Computed values

## CoAl (cobalt aluminide) in Pm-3m, decohesion between adjacent (111) planes, cleaved between atomic layers 0.81 Å apart, one surface Al-terminated and the other Co-terminated
DFT-r2SCAN results
remark: alternating moments, which are left out, would lower it
energy per unit area to pull the two half-crystals rigidly apart by 0.45 Å: 1.115 J/m²
energy per unit area to pull the two half-crystals rigidly apart by 0.6 Å: 1.700 J/m²
energy per unit area to pull the two half-crystals rigidly apart by 0.8 Å: 2.475 J/m²
energy per unit area to pull the two half-crystals rigidly apart by 1.05 Å: 3.355 J/m²

## BaF2 (barium fluoride) in Fm-3m, decohesion between adjacent (100) planes, fluorite-type structure, symmetric cut through a split atomic plane, F-terminated on both sides
DFT-r2SCAN results
remark: this cut was chosen for its relaxed work, and a flat one may break fewer bonds
energy per unit area to pull the two half-crystals rigidly apart by 0.15 Å: 0.041 J/m²
energy per unit area to pull the two half-crystals rigidly apart by 0.3 Å: 0.147 J/m²
energy per unit area to pull the two half-crystals rigidly apart by 0.45 Å: 0.298 J/m²
energy per unit area to pull the two half-crystals rigidly apart by 0.6 Å: 0.473 J/m²
energy per unit area to pull the two half-crystals rigidly apart by 0.71 Å: 0.607 J/m²
energy per unit area to pull the two half-crystals rigidly apart by 0.8 Å: 0.718 J/m²

## AlN (aluminum nitride) in P63mc, (10-10) cleavage through a layer of substitutional Si on N sites, wurtzite-type, 1 Si per 4 planar primitive cells (1.62 at./nm²), electrically neutral cell, fracture through the 1.79 Å gap between atomic planes, Al and N in the outermost layer of each face
DFT-r2SCAN results
unrelaxed W_sep at large separation: 5.168 J/m²

## GaN (gallium nitride) in F-43m, decohesion between adjacent (110) planes, gallium and nitrogen in the top layer of each fracture surface, split between planes spaced 1.59 Å apart
DFT-r2SCAN results
energy per unit area to pull the two half-crystals rigidly apart by 0.15 Å: 0.188 J/m²
energy per unit area to pull the two half-crystals rigidly apart by 0.3 Å: 0.628 J/m²
energy per unit area to pull the two half-crystals rigidly apart by 0.45 Å: 1.181 J/m²
energy per unit area to pull the two half-crystals rigidly apart by 0.52 Å: 1.452 J/m²
energy per unit area to pull the two half-crystals rigidly apart by 0.6 Å: 1.759 J/m²
energy per unit area to pull the two half-crystals rigidly apart by 0.8 Å: 2.485 J/m²

## Fe (iron) in Im-3m, (100) cleavage through a layer of substitutional P on Fe sites, P coverage 3.22 atoms nm⁻² or 1 per 4 primitive 1×1 cells, no net cell charge, cleavage through a 1.39 Å interlayer gap
DFT-PBEsol results
energy per unit area to pull the two half-crystals rigidly apart by 0.25 Å: 0.393 J/m²
energy per unit area to pull the two half-crystals rigidly apart by 0.45 Å: 1.044 J/m²
energy per unit area to pull the two half-crystals rigidly apart by 0.6 Å: 1.604 J/m²
energy per unit area to pull the two half-crystals rigidly apart by 0.65 Å: 1.792 J/m²
energy per unit area to pull the two half-crystals rigidly apart by 0.9 Å: 2.699 J/m²
energy per unit area to pull the two half-crystals rigidly apart by 1.4 Å: 3.986 J/m²

## ZrN (zirconium nitride) in Fm-3m, decohesion between adjacent (210) planes, zirconium and nitrogen in the top layer of each fracture surface, split between planes spaced 1.03 Å apart
DFT-r2SCAN results
remark: r2SCAN probably overstates the clean faces' magnetism
energy per unit area to pull the two half-crystals rigidly apart by 0.15 Å: 0.169 J/m²
energy per unit area to pull the two half-crystals rigidly apart by 0.3 Å: 0.569 J/m²
energy per unit area to pull the two half-crystals rigidly apart by 0.45 Å: 1.079 J/m²
energy per unit area to pull the two half-crystals rigidly apart by 0.53 Å: 1.368 J/m²
energy per unit area to pull the two half-crystals rigidly apart by 0.6 Å: 1.621 J/m²
energy per unit area to pull the two half-crystals rigidly apart by 0.8 Å: 2.312 J/m²

## CoSi2 in Fm-3m, cleavage through a sheet of Zr on Co sites in the (111) plane, fluorite-type structure, 2.05 Zr per nm² or 1 per 4 primitive cells of the plane, neutral cell, cut between atomic planes 1.53 Å apart, with Si outermost on both sides
DFT-r2SCAN results
energy per unit area to pull the two half-crystals rigidly apart by 0.25 Å: 0.365 J/m²
energy per unit area to pull the two half-crystals rigidly apart by 0.45 Å: 0.905 J/m²
energy per unit area to pull the two half-crystals rigidly apart by 0.65 Å: 1.448 J/m²
energy per unit area to pull the two half-crystals rigidly apart by 0.9 Å: 2.011 J/m²
energy per unit area to pull the two half-crystals rigidly apart by 1.4 Å: 2.671 J/m²
energy per unit area to pull the two half-crystals rigidly apart by 2.2 Å: 2.994 J/m²

## TiN in Fm-3m, cleavage through a sheet of Fe on Ti sites in the (100) plane, 2.79 Fe per nm² or 1 per 4 primitive cells of the plane, neutral cell, cut between atomic planes 2.12 Å apart, with Ti and N outermost on both sides
DFT-r2SCAN results
energy per unit area to pull the two half-crystals rigidly apart by 0.25 Å: 0.459 J/m²
energy per unit area to pull the two half-crystals rigidly apart by 0.38 Å: 0.853 J/m²
energy per unit area to pull the two half-crystals rigidly apart by 0.45 Å: 1.071 J/m²
energy per unit area to pull the two half-crystals rigidly apart by 0.65 Å: 1.649 J/m²
energy per unit area to pull the two half-crystals rigidly apart by 0.9 Å: 2.227 J/m²
energy per unit area to pull the two half-crystals rigidly apart by 1.4 Å: 2.893 J/m²

## Cu in Fm-3m, cleavage through a sheet of Al on Cu sites in the (111) plane, 6.03 Al per nm² or 1 per 3 primitive cells of the plane, neutral cell, cut between atomic planes 2.06 Å apart
DFT-r2SCAN results
unrelaxed W_sep at large separation: 2.911 J/m²

## Cd (cadmium) in P63/mmc, decohesion between adjacent (10-10) planes, split where the atomic layer spacing is 1.71 Å
DFT-r2SCAN results
energy per unit area to pull the two half-crystals rigidly apart by 1.05 Å: 0.793 J/m²
energy per unit area to pull the two half-crystals rigidly apart by 1.4 Å: 0.981 J/m²
energy per unit area to pull the two half-crystals rigidly apart by 1.9 Å: 1.150 J/m²
energy per unit area to pull the two half-crystals rigidly apart by 2.6 Å: 1.275 J/m²
energy per unit area to pull the two half-crystals rigidly apart by 3.6 Å: 1.347 J/m²
unrelaxed W_sep at large separation: 1.374 J/m²

## Rh (rhodium) in Fm-3m, (111) cleavage through a layer of substitutional Nb on Rh sites, Nb coverage 4.0 atoms nm⁻² or 1 per 4 primitive 1×1 cells, no net cell charge, cleavage through a 2.19 Å interlayer gap
DFT-r2SCAN results
remark: r2SCAN probably overstates the clean faces' magnetism
energy per unit area to pull the two half-crystals rigidly apart by 2.2 Å: 4.504 J/m²
unrelaxed W_sep at large separation: 4.876 J/m²

## Si3N4 (silicon nitride) in P63/m, (10-10) cleavage with H occupying interstitial sites on the fracture plane, β-Si3N4 prototype, Γ_H = 9.06 nm⁻² or 2 per primitive cell of the fracture plane, cell charge q = 0, fracture through the 1.24 Å interlayer gap, two Si-terminated faces
DFT-r2SCAN results
remark: the guest affects this cut only indirectly
unrelaxed W_sep at large separation: 6.901 J/m²

## Ni3Si (trinickel silicide) in Pm-3m, decohesion between adjacent (100) planes, L1₂ structure, cleaved between planes 1.73 Å apart, mixed Ni–Si termination on one face and pure Ni on the other
DFT-r2SCAN results
remark: r2SCAN probably overstates the clean faces' magnetism
energy per unit area to pull the two half-crystals rigidly apart by 1.05 Å: 3.241 J/m²
energy per unit area to pull the two half-crystals rigidly apart by 1.4 Å: 4.093 J/m²
energy per unit area to pull the two half-crystals rigidly apart by 1.9 Å: 4.817 J/m²
energy per unit area to pull the two half-crystals rigidly apart by 2.6 Å: 5.282 J/m²
energy per unit area to pull the two half-crystals rigidly apart by 3.6 Å: 5.470 J/m²
unrelaxed W_sep at large separation: 5.537 J/m²